DFT results

compound & symmetry & system & method & remark & E$_{stored}$ (relaxed defect configuration) [eV] \\
\hline
C & Fd-3m, #227 & primary knock-on carbon atom, 184-atom simulation box at 0 K, one trajectory at recoil energy 42.8 eV, 4 bonded C neighbours, knock-on along [-1 -0.32 -0.49] at 54° to the direction towards one of them, C atom 2.9 Å forward along the recoil axis and 0.4 Å off it & PBEsol on r2SCAN geometries & not checked against measurements; run without spin, though a magnetic state lies lower & 19.63 \\